Q: What does PBEsol give for Cr3Sn (Pm-3n)?
A: The bulk modulus B0 is 217 GPa.